First-principles data

According to r²SCAN, SrNbSi2O7 (space group C2, no. 5) has a stiffness matrix element C46 of 26.7 GPa. According to r²SCAN, ErZnIn (space group P6_3/mmc, no. 194) has a ΔE_f of -0.5 eV atom⁻¹. At the r²SCAN level, TaZnGa (space group Amm2, no. 38) shows an ε_2 at 3 eV excluding the intraband (Drude) term of 16 and an ε_2 at 5 eV excluding the intraband (Drude) term of 14. At the r2SCAN+rVV10 level, ThH2Cl2 (space group R-3m, no. 166) shows a ΔE_f of -1.5 eV atom⁻¹. According to r²SCAN, RbPb (space group I4_1/acd, no. 142) has a Bader partial charge averaged over Rb sites of 0.71 e and a Bader partial charge averaged over Pb sites of -0.71 e. According to r2SCAN+rVV10, ZnInGaTe3S (space group P1) has an average volume per atom of 30 A^3/atom. At the r²SCAN level, Na2LaBiO4 (space group P2/m, no. 10) shows an absolute value of the nuclear quadrupole coupling constant of bismuth of 88.8 MHz and a highest zero-field quadrupole resonance frequency of the Bi nuclei of 14.4 MHz. According to r2SCAN+rVV10, Rb2Mg3Br8 (space group C2/m, no. 12) has an electron effective mass of 0.37 m_e. According to r²SCAN, CaNi2In3 (space group Cmcm) has a ρλ figure of merit along the worst transport axis of 27.6 ×10⁻¹⁶ Ω m². According to r2SCAN+U, Zn2Ni11O13 (space group Immm, no. 71) has a stiffness matrix element C11 of 340 GPa, a stiffness matrix element C12 of 129 GPa, a stiffness matrix element C13 of 157 GPa, a stiffness matrix element C22 of 373 GPa, a stiffness matrix element C23 of 129 GPa and a stiffness matrix element C33 of 342 GPa. According to r²SCAN, Pu3Pd4 (space group R-3, no. 148) has a Bader volume averaged over Pu sites of 20.8 Å³ and a Bader volume averaged over Pd sites of 22.0 Å³. At the r²SCAN level, YNiGa3Al (space group Cmcm, no. 63) shows an ε_2 at 0.5 eV excluding the intraband (Drude) term of 73, an ε_2 at 0.75 eV excluding the intraband (Drude) term of 50, an ε_2 at 1 eV excluding the intraband (Drude) term of 38, an ε_2 at 1.25 eV excluding the intraband (Drude) term of 33, an ε_2 at 1.5 eV excluding the intraband (Drude) term of 32 and an ε_2 at 2 eV excluding the intraband (Drude) term of 27. According to r²SCAN, LuZn3P3 (space group P6_3/mmc, no. 194) has an EFG tensor eigenvalue V_zz for Lu of 4.48 ×10²¹ V/m², a Lu quadrupolar asymmetry parameter η_Q of 0.00, an absolute value of the nuclear quadrupole coupling constant of lutetium of 378 MHz and a highest zero-field quadrupole resonance frequency of the Lu nuclei of 81.0 MHz. At the r²SCAN level, CrB-type HfAl (space group Cmcm) shows a CIE 1976 lightness of 75, an a* value of 0.00, a b* value of 2 and a CIELAB chroma C* of 2. At the r2SCAN+rVV10 level, Tl2AtBr (space group R-3m, no. 166) shows a m_e* in the ab plane of 0.27 m_e and an electron effective mass along the c axis of 0.31 m_e. At the r²SCAN level, ScMnSn (space group P-62m, no. 189) shows an average volume per atom of 21 A^3/atom. At the r2SCAN+U+rVV10 level, RbCuAsCl6 (space group C2, no. 5) shows a ΔE_f of -1.1 eV atom⁻¹. At the r2SCAN+U shifted to the HSE06 gap level, YBiFe6(BO3)8 (space group P2) shows a photon energy hν at the 1 per micron onset of direct absorption of 3.67 eV, a theoretical optical absorption onset relative to E_g of 0.13 eV, a photon energy hν at the 10 per micron onset of direct absorption of 4.02 eV, a linear absorption coefficient (direct transitions, 589 nm) of 0.00 per μm and a photovoltaic efficiency limit of a 0.5 μm film from direct optical transitions of 0.7 %. At the HSE06 level, Rb2TcCl4F2 (space group C2/m) shows a theoretical electronic band gap of 3.2 eV. At the r²SCAN level, Sc3CuN (space group Cmcm, no. 63) (remark: metallic, and in good metals electrons carry most of the heat) shows a bulk/shear modulus ratio of 2.07, a longitudinal sound velocity of 6.41 km s⁻¹, a shear wave velocity of 3.48 km s⁻¹, a mean sound speed of 3.88 km s⁻¹, a θ_D of 455 K and a κ_ph,min of 1.2 W/m·K. According to r²SCAN, NaRhUS3 (space group Cmcm, no. 63) has a net magnetization of 0.0 μB per atom. According to r²SCAN, Ca6Ga2Sn (space group Immm) has a ΔE_f of -0.5 eV atom⁻¹. According to r2SCAN+rVV10, NaAgSnI4 (space group Imma) has a theoretical smallest same-k valence-to-conduction gap with SOC of 2.28 eV. According to r²SCAN, CaIn3 (space group P63/mmc) has a ρλ figure of merit along the worst transport axis of 16.1 ×10⁻¹⁶ Ω m².